{"formula": "pristine (10-10) face of AlN", "case": "ordered monolayer of the sulfonic acid C18H38O3S (R-SO3H → RSO3* + H*, R = octadecyl, H* on a surface anion), molecules packed at 4.32 per nm², 2 to a cell", "xc": "r²SCAN+rVV10 on rev-vdW-DF2 geometries", "remark": "not checked against measurements", "reaction energy per molecule (from the uncoated surface and the gas, negative if favourable) [eV]": -6.09}
{"formula": "Si2Zr", "sg": "Cmcm, #63", "case": "zinc interstitial", "xc": "PBEsol on r²SCAN geometries", "remark": "not checked against measurements", "solution energy (against bulk Zn) [eV]": 2.10}
{"formula": "In-Zn-O in the amorphous phase (In:Zn at. ratio 1:3)", "case": "Zn atom (bonded to 5 O; to 4 O without the defect; 2.52 Å from the defect) at interstitial H (charge -1; as a hydroxyl; nearest metals Zn at 2.5 Å, Zn at 2.6 Å, Zn at 2.7 Å, Zn at 2.7 Å and Zn at 2.8 Å)", "xc": "HSE06 on r²SCAN geometries", "remark": "such values missed their lab check; a learned potential made the glass; it may ionize in a larger cell; metals trap two of the electrons, and in HSE06 such forms are almost never as stable as charge +1; includes a lasting rearrangement of the glass", "quadrupole coupling C_Q of ⁶⁷Zn [MHz]": 25.8}
{"formula": "Ru_3 cluster on α-cristobalite SiO2(101) (2.4 OSiMe3/nm², 2.4 OH/nm²)", "case": "minimum-energy configuration found, non-reacted with the surface", "xc": "DFT (PBEsol)", "remark": "the same calculation in r2SCAN+rVV10 missed its lab check; may include a change of the surface itself; an atom lies within the surface; rests on an intact structure that is metastable against reacting with the surface; the flat form isn't level", "binding energy per atom against isolated adatoms (positive if bound) [eV]": 1.80, "energy to detach one atom as an isolated adatom [eV]": 3.39, "energy per atom relative to the bulk metal [eV]": 4.25, "binding energy per atom against free atoms (positive if bound) [eV]": 3.52}
{"formula": "substitutional Ta on Ru sites at the Σ3 (111)[1-10] STGB in CsCl-structured RuAl", "case": "GB solute coverage = 3.24 atoms nm⁻²", "xc": "DFT (r2SCAN)", "shortest Ta-Ru distance [Å]": 2.38, "shortest Ta-Al distance [Å]": 2.70, "Bader charge of the Ta solute [e]": 0.72, "expansion normal to the boundary, relative to the clean one [Å]": 0.14}
{"formula": "Ga-Zn-O in the amorphous phase (Ga:Zn at. ratio 2:1)", "case": "O atom (neighbours Ga at 1.80 Å (which has 4 O), Ga at 1.81 Å (4 O), Zn at 1.94 Å (4 O); 2.79 Å from the defect) at an O vacancy (charge +2; the missing O was bonded to 2 Ga and 1 Zn; nearest metals Zn at 2.2 Å, Ga at 2.7 Å, Ga at 3.3 Å, Ga at 3.5 Å and Zn at 3.5 Å), broadening width 1 eV, energies corrected to reproduce the experimental peak in ZnO", "xc": "r²SCAN with half a core hole", "remark": "not checked against measurements; a learned potential made the glass", "peak cross-section of the O K-edge absorption (1st of 2 peaks) [Mb]": 1.59, "peak cross-section of the O K-edge absorption (2nd of 2 peaks) [Mb]": 0.71}
{"formula": "amorphous HfO2/amorphous Al2O3 heterostructure", "case": "O atom (bonded to 1 Al at 1.80 Å and 3 Hf at 2.21 to 2.33 Å; 2.6 Å from the defect's centre; 1.5 Å into the amorphous HfO2 from the interface) at interstitial H (charge -1; 0.1 Å into the amorphous HfO2 from the interface) in a stack", "xc": "HSE06 ΔSCF", "remark": "atoms' shifts narrowly missed their lab check; one small model of the interface; includes a wider rearrangement of the stack", "core-level O 1s binding-energy shift (relative to the mean line inside the amorphous HfO2 without the defect) [eV]": 0.34}
{"formula": "surface-hydroxylated bixbyite-structured In2O3(111) bearing 3.4 bridge-bonded OH per nm²", "case": "C atom (in C5H7O2; bonded to 3 H and C; one of 2 alike) of reacted acetylacetone (enol) (split into C5H7O2 (on In) and H (on O)), adsorbed at an areal density of 0.56/nm²", "xc": "PBEsol ΔSCF on r²SCAN+rVV10 geometries", "remark": "not checked against measurements; other products may be lower", "core-level C 1s binding-energy shift (relative to C bonded to 3 H and C in gaseous Hacac, a mean over 2 such atoms) [eV]": -1.69}
{"formula": "initially bare rutile GeO2(110), after adsorbing 5.6 HCl per nm²", "case": "1.07 nm² cell", "xc": "rev-vdW-DF2//r²SCAN+rVV10", "remark": "sensitive to the slab's thickness", "shift of the vacuum level from the unmodified surface (against the potential deep in the slab) [eV]": 0.03}
{"formula": "bare GaAs(110)", "case": "C atom (bonded to 3 H and Ga; C-Ga 1.96 Å) of intact adsorbed GaMe3, coverage 0.74 per nm²", "xc": "PBEsol ΔSCF on r²SCAN+rVV10 geometries", "remark": "its lab check passed, but had no case like this; at best metastable, as a reacted form is lower", "core-level C 1s binding energy (from the vacuum level of the adsorbate-free surface, calibrated to one measured line) [eV]": 288.24}
{"formula": "monoclinic HfO2", "sg": "P2_1/c, #14", "case": "magnesium substituting for hafnium adjacent to nitrogen substituting for oxygen, charge 0, spin 1/2, on the O site with 3 Hf at a mean 2.08 Å, about C1 symmetry, nucleus: Hf with 6 O at 2.09 to 2.19 Å and 1 N at 2.21 Å, 2.21 Å from the atom with the most spin", "xc": "r²SCAN on HSE06 geometries", "remark": "the isotropic part lacks core polarization", "isotropic ¹⁷⁷Hf hyperfine coupling a [MHz]": -26.6, "axial ¹⁷⁷Hf hyperfine coupling b (A∥ = a + 2b) [MHz]": -0.91}
{"formula": "In-Ga-O in the amorphous phase (In:Ga at. ratio 3:1)", "case": "O atom (bonded to 4 In; 3.36 Å from the defect) at two interstitial H from a split H2 (charge 0; as one H on metal and a hydroxyl; the metals nearest to either H are In at 1.9 Å, In at 2.4 Å, Ga at 2.4 Å, In at 2.5 Å and In at 2.9 Å)", "xc": "DFT (r2SCAN)", "remark": "not checked against measurements; a learned potential made the glass; with the core hole its sign may differ", "initial-state O 1s binding-energy shift (relative to its element's mean in the defect-free film) [eV]": 0.21, "initial-state O 1s binding-energy shift (relative to the same atom without the defect) [eV]": 0.03}